First-principles data

| formula | symmetry | method | remark | result |
|---|---|---|---|---|
| AlNiO$_4$Sr | C2, monoclinic | PBE+U | - | largest single-site spin moment (m$_{max}$) 2.030 Bohr magnetons |
| GaInSc$_2$Se$_6$ | R3, rhombohedral | SevenNet-0 (machine-learned potential) | without LO-TO splitting | highest Γ-point phonon frequency 217 cm-1 |